DFT results

* monoclinic HfO2 [P21/c], C on O's site, charge -1, spin 1/2, on the O site with 4 Hf at a mean 2.20 Å, about C1 symmetry, nucleus: Hf with 6 O at 2.05 to 2.29 Å and 1 C at 2.18 Å, 2.18 Å from the atom with the most spin: HSE06 (remark: this charge is never the stable one; the isotropic part lacks core polarization) ¹⁷⁷Hf Fermi contact hyperfine interaction 36.3 MHz, ¹⁷⁷Hf dipolar HFC A_dip (A∥ = A_iso + 2A_dip) 5.32 MHz
* HfZrO4 [Pc], Ge on Hf's site, polar orthorhombic phase, Hf and Zr in alternate (001) planes, charge -1, spin 1/2, about C1 symmetry, nucleus: Hf with 7 O at 2.07 to 2.26 Å, 3.49 Å from the atom with the most spin: HSE06 (remark: this charge is never the stable one; the isotropic part lacks core polarization) ¹⁷⁷Hf Fermi contact hyperfine interaction 7.45 MHz, ¹⁷⁷Hf dipolar HFC A_dip (A∥ = A_iso + 2A_dip) 0.93 MHz